Simulation summary

With LAK ΔSCF on r2SCAN geometries, we obtain for an O atom (neighbours Zn at 1.86 Å (which has 4 O), Zn at 1.88 Å (4 O), In at 2.05 Å (5 O); 2.45 Å from the defect) at interstitial H (charge -1; as H on metal; nearest metals In at 1.9 Å, In at 2.1 Å, In at 3.0 Å, Zn at 3.3 Å and Ga at 3.6 Å) in amorphous 4:2:3 indium-gallium-zinc oxide (remark: not checked against measurements; a learned potential made the glass; usually not the lowest form at this charge; without the cell's charged background, about 0.2 eV higher per unit of positive charge) a ΔBE(O 1s) relative to the O mean in the defect-free film of -0.67 eV.